Computed values

fluorinated α-Al<sub>2</sub>O<sub>3</sub>(0001) with 15.3 F/nm², ligand transfer F* + Si(CH3)3(NMe2) → NMe2* + SiF(CH3)3, which hands NMe2 to a top Al atom (originally bonded to 3 O and 3 F), 1.37 nm² cell | r²SCAN+rVV10 (remark: this method missed its lab check on barriers; a higher saddle may lie on the way; a surface atom is also pulled from its site) | E<sub>a</sub> from the adsorbed state 2.54 eV | transition state energy with respect to the separated reactants 2.05 eV | barrier for the reverse step, starting from the adsorbed products 0.50 eV
GaN(0001), with OH on three in four of the top Ga atoms and H2O on the rest, band of the torsion of OH bonded to Ga (mixed with the Ga-O stretch of OH2 bonded to Ga; the 3rd highest in wavenumber of 4 such; 2 modes per cell), 1.0 nm² cell | r²SCAN+rVV10 (remark: the slab has an unscreened polarization field) | mean harmonic wavenumber weighted by IR intensity 464 cm^-1